PbTiO3/PbHfO3 interface on NdScO3(001) by a dielectric-dependent hybrid + spin-orbit coupling -> barrier height for holes going from PbTiO3 to PbHfO3 0.264 eV, calculated bandgap of PbTiO3 2.33 eV, calculated bandgap of PbHfO3 3.10 eV
CaSnO3/KNbO3 on CaSnO3(001) by a dielectric-dependent hybrid + spin-orbit coupling -> barrier height for holes going from CaSnO3 to KNbO3 -0.772 eV, calculated bandgap of CaSnO3 4.99 eV, calculated bandgap of KNbO3 2.94 eV
β-(Al0.125Ga0.875)2O3/β-(Al0.375Ga0.625)2O3 interface on β-(Al0.125Ga0.875)2O3(−201) by a dielectric-dependent hybrid + spin-orbit coupling (remark: this method failed a lab check: barrier for holes) -> barrier height for holes going from β-(Al0.125Ga0.875)2O3 to β-(Al0.375Ga0.625)2O3 0.104 eV
In0.3125Al0.3125Ga0.375N/Al0.5Ga0.5N on GaN(0001) by HSE06 + spin-orbit coupling (remark: this method failed a lab check: barrier for holes) -> barrier height for holes going from In0.3125Al0.3125Ga0.375N to Al0.5Ga0.5N 0.356 eV
SrSnO3/BiAl0.25Sc0.75O3 interface on AgNbO3(001) by a dielectric-dependent hybrid + spin-orbit coupling -> barrier height for holes going from SrSnO3 to BiAl0.25Sc0.75O3 -1.77 eV, calculated bandgap of SrSnO3 4.66 eV, calculated bandgap of BiAl0.25Sc0.75O3 3.36 eV
Ba0.5Pb0.5HfO3/PbSnO3 interface on LaInO3(001) by a dielectric-dependent hybrid + spin-orbit coupling -> barrier height for holes going from Ba0.5Pb0.5HfO3 to PbSnO3 0.00715 eV, calculated bandgap of Ba0.5Pb0.5HfO3 4.45 eV, calculated bandgap of PbSnO3 2.99 eV
GaN/InAlN (12.5% In) interface on GaN(0001) by HSE06 + spin-orbit coupling (remark: this method failed a lab check: barrier for holes) -> barrier height for holes going from GaN to In0.125Al0.875N 0.464 eV
InP/MgSe on In0.3125Ga0.6875As(110) by HSE06 + spin-orbit coupling -> barrier height for holes going from InP to MgSe 1.41 eV, calculated bandgap of InP 1.43 eV, calculated bandgap of MgSe 3.50 eV
β-Al0.25In0.25Ga1.5O3/β-(Al0.125Ga0.875)2O3 interface on β-Al0.25In0.25Ga1.5O3(−201) by a dielectric-dependent hybrid + spin-orbit coupling (remark: this method failed a lab check: barrier for holes) -> barrier height for holes going from β-Al0.25In0.25Ga1.5O3 to β-(Al0.125Ga0.875)2O3 0.0966 eV
In0.125Al0.875N/AlN on GaN(0001) by HSE06 + spin-orbit coupling (remark: this method failed a lab check: barrier for holes) -> barrier height for holes going from In0.125Al0.875N to AlN -0.0208 eV
In0.8125Al0.1875As0.5P0.5/HgZnSe (43.75% Hg) interface on MgSe(110) by HSE06 + spin-orbit coupling -> barrier height for holes going from In0.8125Al0.1875As0.5P0.5 to Hg0.4375Zn0.5625Se 0.261 eV, calculated bandgap of In0.8125Al0.1875As0.5P0.5 1.17 eV, calculated bandgap of Hg0.4375Zn0.5625Se 0.918 eV
Al0.0625Ga0.9375N/Al0.6875Ga0.3125N on GaN(10−10) by HSE06 + spin-orbit coupling (remark: this method failed a lab check: barrier for holes) -> barrier height for holes going from Al0.0625Ga0.9375N to Al0.6875Ga0.3125N 0.326 eV
Ba0.5Sr0.5HfO3/KTa0.5Nb0.5O3 interface on SrSnO3(001) by a dielectric-dependent hybrid + spin-orbit coupling -> barrier height for holes going from Ba0.5Sr0.5HfO3 to KTa0.5Nb0.5O3 -0.414 eV, calculated bandgap of Ba0.5Sr0.5HfO3 5.99 eV, calculated bandgap of KTa0.5Nb0.5O3 3.18 eV
β-Al0.25In0.25Ga1.5O3/β-(Al0.375Ga0.625)2O3 interface on β-Ga2O3(−201) by a dielectric-dependent hybrid + spin-orbit coupling (remark: this method failed a lab check: barrier for holes) -> barrier height for holes going from β-Al0.25In0.25Ga1.5O3 to β-(Al0.375Ga0.625)2O3 0.223 eV
Y0.5Bi0.5ScO3/PbSnO3 on PbSnO3(001) by a dielectric-dependent hybrid + spin-orbit coupling -> barrier height for holes going from Y0.5Bi0.5ScO3 to PbSnO3 0.0616 eV, calculated bandgap of Y0.5Bi0.5ScO3 4.11 eV, calculated bandgap of PbSnO3 3.00 eV
AlGaN (18.75% Al)/In0.1875Al0.625Ga0.1875N interface on Al0.1875Ga0.8125N(0001) by HSE06 + spin-orbit coupling (remark: this method failed a lab check: barrier for holes) -> barrier height for holes going from Al0.1875Ga0.8125N to In0.1875Al0.625Ga0.1875N 0.127 eV
In0.0625Al0.1875Ga0.75N/GaN on ZnO(0001) by HSE06 + spin-orbit coupling (remark: this method failed a lab check: barrier for holes) -> barrier height for holes going from In0.0625Al0.1875Ga0.75N to GaN -0.123 eV
β-(In0.125Ga0.875)2O3/β-Al0.25In0.25Ga1.5O3 interface on β-(In0.125Ga0.875)2O3(−201) by a dielectric-dependent hybrid + spin-orbit coupling (remark: this method failed a lab check: barrier for holes) -> barrier height for holes going from β-(In0.125Ga0.875)2O3 to β-Al0.25In0.25Ga1.5O3 -0.0204 eV
CaSnO3/SrTi0.5Ge0.5O3 interface on SrTiO3(001) by a dielectric-dependent hybrid + spin-orbit coupling -> barrier height for holes going from CaSnO3 to SrTi0.5Ge0.5O3 -0.795 eV, calculated bandgap of CaSnO3 5.19 eV, calculated bandgap of SrTi0.5Ge0.5O3 4.63 eV
β-Ga2O3/β-(Al0.125Ga0.875)2O3 interface on β-Al0.75Ga1.25O3(−201) by a dielectric-dependent hybrid + spin-orbit coupling (remark: this method failed a lab check: barrier for holes) -> barrier height for holes going from β-Ga2O3 to β-(Al0.125Ga0.875)2O3 0.0335 eV
SrHfO3/SrZrO3 interface on BaSn0.5Ti0.5O3(001) by a dielectric-dependent hybrid + spin-orbit coupling -> barrier height for holes going from SrHfO3 to SrZrO3 0.0260 eV, calculated bandgap of SrHfO3 6.41 eV, calculated bandgap of SrZrO3 5.91 eV
AlGaN (6.25% Al)/InAlN (12.5% In) interface on GaN(0001) by HSE06 + spin-orbit coupling (remark: this method failed a lab check: barrier for holes) -> barrier height for holes going from Al0.0625Ga0.9375N to In0.125Al0.875N 0.423 eV
AlSb/InP0.3125Sb0.6875 on InAs0.5625Sb0.4375(001) by HSE06 + spin-orbit coupling -> barrier height for holes going from AlSb to InP0.3125Sb0.6875 -0.250 eV, calculated bandgap of AlSb 1.32 eV
β-(In0.125Ga0.875)2O3/β-Al0.75In0.5Ga0.75O3 interface on β-(In0.125Ga0.875)2O3(001) by a dielectric-dependent hybrid + spin-orbit coupling (remark: this method failed a lab check: barrier for holes) -> barrier height for holes going from β-(In0.125Ga0.875)2O3 to β-Al0.75In0.5Ga0.75O3 -0.0611 eV
KTa0.75Nb0.25O3/KTaO3 on GdScO3(001) by a dielectric-dependent hybrid + spin-orbit coupling -> barrier height for holes going from KTa0.75Nb0.25O3 to KTaO3 0.0492 eV, calculated bandgap of KTa0.75Nb0.25O3 3.49 eV, calculated bandgap of KTaO3 3.80 eV
K0.5Na0.5TaO3/BiScO3 on BiScO3(001) by a dielectric-dependent hybrid + spin-orbit coupling -> barrier height for holes going from K0.5Na0.5TaO3 to BiScO3 -0.771 eV, calculated bandgap of K0.5Na0.5TaO3 3.78 eV, calculated bandgap of BiScO3 3.49 eV
β-Ga2O3/β-AlGaO3 interface on β-Al0.25Ga1.75O3(010) by a dielectric-dependent hybrid + spin-orbit coupling (remark: this method failed a lab check: barrier for holes) -> barrier height for holes going from β-Ga2O3 to β-AlGaO3 0.00822 eV
KTaO3/SrZr0.75Ge0.25O3 on SrSnO3(001) by a dielectric-dependent hybrid + spin-orbit coupling -> barrier height for holes going from KTaO3 to SrZr0.75Ge0.25O3 0.205 eV, calculated bandgap of KTaO3 3.66 eV, calculated bandgap of SrZr0.75Ge0.25O3 5.99 eV
K0.5Na0.5NbO3/La0.5Y0.5ScO3 interface on LaScO3(001) by a dielectric-dependent hybrid + spin-orbit coupling -> barrier height for holes going from K0.5Na0.5NbO3 to La0.5Y0.5ScO3 0.295 eV, calculated bandgap of K0.5Na0.5NbO3 2.84 eV, calculated bandgap of La0.5Y0.5ScO3 6.18 eV
CaHfO3/BaSn0.75Ti0.25O3 interface on SrHfO3(001) by a dielectric-dependent hybrid + spin-orbit coupling -> barrier height for holes going from CaHfO3 to BaSn0.75Ti0.25O3 0.000858 eV, calculated bandgap of CaHfO3 6.54 eV, calculated bandgap of BaSn0.75Ti0.25O3 4.35 eV
La0.5Bi0.5ScO3/La0.5Y0.5ScO3 interface on KNbO3(001) by a dielectric-dependent hybrid + spin-orbit coupling -> barrier height for holes going from La0.5Bi0.5ScO3 to La0.5Y0.5ScO3 0.845 eV, calculated bandgap of La0.5Bi0.5ScO3 3.82 eV, calculated bandgap of La0.5Y0.5ScO3 6.31 eV
Al0.1875Ga0.8125N/In0.0625Al0.25Ga0.6875N on Al0.1875Ga0.8125N(10−10) by HSE06 + spin-orbit coupling (remark: this method failed a lab check: barrier for holes) -> barrier height for holes going from Al0.1875Ga0.8125N to In0.0625Al0.25Ga0.6875N 0.0264 eV